ωB97X-D3(BJ) run on the gas-phase oxidative addition Ni(CO)3 + CH4 → NiH(CH3)(CO)3 (remark: a species has a lower, rearranged form; the path may end in a higher isomer of the product) finished: Δ_rS(298 K, 1 bar) = -139.3 J/(mol K), zero-point energy difference (products minus reactants) = 0.4 kJ mol⁻¹
r²SCAN+rVV10 run on fluorinated silica glass (SiOF) at 7 at.% F (simulated as Si36F8O68), one H2 molecule, lowest-energy site in one cell, centered 2.97 Å from the nearest atom of the pristine glass, shortest contact H–F 2.71 Å (remark: not checked against measurements; the glass is a bond-switching model) finished: incorporation energy E_inc (free-gas reference, negative means bound) = -0.13 eV, zero-point energy (ZPE) contribution to the energy of solution = 0.06 eV